Simulation summary

When a neutral native F interstitial (Fᵢ) in rutile ZnF₂ (24-atom cell, Zn-rich) is calculated with LDA (remark: doubtful: it includes the strain energy of another functional's geometry), the formation energy is 4.55 eV.